Simulation summary

Within r²SCAN with HSE06 band edges, interstitial H in diamond-cubic Ge (space group Fd-3m) is found to have a transition level (+1/-1) above E_v of 0.40 eV and a transition level (+1/-1) below E_c of 0.37 eV.